DFT results

| compound | system | theory | remark | result |
|---|---|---|---|---|
| hydroxylated monoclinic HfO2(001), with 7.6 bridging OH per nm² | F atom (bonded to Mo; F-Mo 1.84 Å; one of 2 alike) of intact adsorbed MoF6, coverage 0.95 per nm² | r2SCAN ΔSCF on r2SCAN+rVV10 geometries | its lab check passed, but had no case like this; at best metastable, as a reacted form is lower; less sure, as electrons probably drifted into a level that the hole pulls down | core-level F 1s binding energy (from the vacuum level of the adsorbate-free surface, calibrated to one measured line) 690.23 eV |
| Al2O3 on the As-terminated (001) face of In0.5Ga0.5As | added F atom (bonded to 1 Al at 1.74 Å; 0.1 Å into the amorphous Al2O3 from the interface) at an As dangling bond (backed by one Al, one Ga and one In) with added F (charge -1; spin moment 1 μB; 0.3 Å into the In0.5Ga0.5As from the interface) in a stack | HSE06 ΔSCF | atoms' shifts narrowly missed their lab check; one small model of the interface; the alloy is an ordered stand-in; the mean of any spin-split line; the passivant doesn't stay bonded at the defect; the defect has rebonded away from its first site | core-level F 1s binding energy (from the valence band maximum of In0.5Ga0.5As, calibrated to one measured line) 683.80 eV |
| Rh(111) (clean surface) | F atom (in F5W; bonded to W; F-W 1.85 Å; one of 2 alike) of the adsorbed product of the step WF6 → WF5* + F*, coverage 1.01 per nm² | PBEsol ΔSCF on r2SCAN+rVV10 geometries | its lab check passed, but had no case like this; the product may have lower forms | core-level F 1s binding energy (from the Fermi level, calibrated to one measured line) 684.42 eV |
| bare, unpassivated (110) InP | F atom (bonded to P of the surface) of reacted ClF3 (split into Cl (on In and P), 2 × F (on In) and F (on P)), coverage 0.68 per nm² | HSE06 ΔSCF on r2SCAN+rVV10 geometries | its lab check passed, but had no case like this; other products may be lower | core-level F 1s binding energy (from the vacuum level of the adsorbate-free surface, calibrated to one measured line) 691.14 eV |